DFT results

Bi2Ge2S5 (space group P-3m1) / r2SCAN+rVV10 / electrons per atom (filled shells, Bi 6s) 2.0 / band centre from the valence band top (filled shells, Bi 6s) -10.55 eV / electrons per atom (filled shells, Bi 6p) 2.2 / electrons per atom (filled shells, Ge 4s) 1.9 / band centre from the valence band top (filled shells, Ge 4s) -6.69 eV / electrons per atom (filled shells, Ge 4p) 1.8